We ran r2SCAN+rVV10 on an unsupported 3-cation-layer (111) slab cleaved from ferroelectric o-HfO2 (Pca21) (P_s along c, 1 × (OH⁻ on the + face, H⁺ on the − face) adsorbed per cell of area 45 Å²) (remark: not checked against measurements) and found that its mean bond length of OH bound to 2 cations (at the polarization's positive face) is 2.25 Å and its mean Bader charge of OH bound to 2 cations (at the polarization's positive face) is -0.69 e.